Computed values

DFT-HSE06 predicts that a (100) slab of tetragonal ordered Mg0.4Zn0.6S (I-4m2, No. 119) (d_slab = 5.8 Å) has an E_vac − E_CBM of 3.1 eV.
HSEsol predicts that a neutral Co vacancy in a sheet of AgCoCl3 (20-atom cell) (remark: not the ground state; doubtful) has an E_vac − E_CBM of 7.1 eV.